Simulation summary

La4In2C [I41/amd] was studied in r2SCAN, where its Re(ε) at 633 nm equals -3.2 and its imaginary part of the dielectric constant at a wavelength of 633 nm equals 22.
Within r2SCAN, Zr5Al11 [P4mm] is found to have a Re(ε) at 633 nm of 3.9 and an imaginary part of the dielectric constant at a wavelength of 633 nm of 27.
Within r2SCAN, NbSn [P213] is found to have a Re(ε) at 633 nm of 3.3 and an imaginary part of the dielectric constant at a wavelength of 633 nm of 18.
Within r2SCAN, Ta5Ru6Ge [Immm] is found to have a Re(ε) at 633 nm of 14 and an imaginary part of the dielectric constant at a wavelength of 633 nm of 30.
Within r2SCAN, CaAg2Au2 [I4/mmm] is found to have a Re(ε) at 633 nm of -4.0 and an imaginary part of the dielectric constant at a wavelength of 633 nm of 14.
Within r2SCAN+rVV10, Ba2SbS3 [Immm] is found to have a Re(ε) at 633 nm of 2.8 and an imaginary part of the dielectric constant at a wavelength of 633 nm of 2.9.
SrPtAgGa2 [P4/nmm] was studied in r2SCAN, where its Re(ε) at 633 nm equals -11 and its imaginary part of the dielectric constant at a wavelength of 633 nm equals 14.
Mg3Rh2CuIn3 [P-62m] was studied in r2SCAN, where its Re(ε) at 633 nm equals -12 and its imaginary part of the dielectric constant at a wavelength of 633 nm equals 14.
MgHfPtCu [F-43m] was studied in r2SCAN, where its Re(ε) at 633 nm equals -3.7 and its imaginary part of the dielectric constant at a wavelength of 633 nm equals 7.2.
cubic holmium dihydride was studied in r2SCAN, where its Re(ε) at 633 nm equals 2.3 and its imaginary part of the dielectric constant at a wavelength of 633 nm equals 0.33.
Sc6Cu7Zn16 [Fm-3m] was studied in r2SCAN, where its Re(ε) at 633 nm equals -6.5 and its imaginary part of the dielectric constant at a wavelength of 633 nm equals 15.
Nb2RuAu [P4/mmm] was studied in r2SCAN, where its Re(ε) at 633 nm equals -4.8 and its imaginary part of the dielectric constant at a wavelength of 633 nm equals 33.
Nb2WZn [P4/mmm] was studied in r2SCAN, where its Re(ε) at 633 nm equals 2.5 and its imaginary part of the dielectric constant at a wavelength of 633 nm equals 32.
Within r2SCAN, ω-zirconium is found to have a Re(ε) at 633 nm of 3.4 and an imaginary part of the dielectric constant at a wavelength of 633 nm of 26.
Within r2SCAN, Sr2NiPt3Al4 [P-4m2] is found to have a Re(ε) at 633 nm of -9.7 and an imaginary part of the dielectric constant at a wavelength of 633 nm of 17.
Within r2SCAN, Hf3Pd2Zn [P4mm] is found to have a Re(ε) at 633 nm of 0.53 and an imaginary part of the dielectric constant at a wavelength of 633 nm of 18.
Within r2SCAN, TiNbNi2Si4 [P4mm] is found to have a Re(ε) at 633 nm of 8.8 and an imaginary part of the dielectric constant at a wavelength of 633 nm of 20.
ordered Ba0.5Sr0.5PdIn [P-3m1] was studied in r2SCAN, where its Re(ε) at 633 nm equals -7.9 and its imaginary part of the dielectric constant at a wavelength of 633 nm equals 6.6.
Within r2SCAN, Hf5Ru6In [Immm] is found to have a Re(ε) at 633 nm of 11 and an imaginary part of the dielectric constant at a wavelength of 633 nm of 20.
Within r2SCAN, YScRu [I4mm] is found to have a Re(ε) at 633 nm of -0.30 and an imaginary part of the dielectric constant at a wavelength of 633 nm of 16.
Within r2SCAN, La2CuZnAs2O2 [P-4m2] is found to have a Re(ε) at 633 nm of 7.2 and an imaginary part of the dielectric constant at a wavelength of 633 nm of 0.83.
Sr2NiCu3Sn4 [P-4m2] was studied in r2SCAN, where its Re(ε) at 633 nm equals -6.7 and its imaginary part of the dielectric constant at a wavelength of 633 nm equals 9.7.
Within r2SCAN, Sc2ZnP [Amm2] is found to have a Re(ε) at 633 nm of 3.8 and an imaginary part of the dielectric constant at a wavelength of 633 nm of 8.9.
Within r2SCAN, ScZr2Co2 [P4/mbm] is found to have a Re(ε) at 633 nm of -1.1 and an imaginary part of the dielectric constant at a wavelength of 633 nm of 23.